Simulation summary

freestanding HfO2 membrane with (001) faces and 2 cation layers, derived from the polar oIII polymorph (Pca2_1), polar axis [001], clean surfaces, cell relaxed in plane, unrelaxed areas, surfaces named by the polarization before relaxation by PBEsol on r2SCAN+rVV10 geometries (remark: not checked against measurements; the film left that phase as it relaxed, and what it became depends on the search) → surface excess energy per unit area relative to the parent crystal, averaged over both sides 0.781 J m⁻², excess energy over the monoclinic bulk crystal (space group P21/c) 699.0 meV per cation, E_vac(P+ face) − E_vac(P− face) 0.00 eV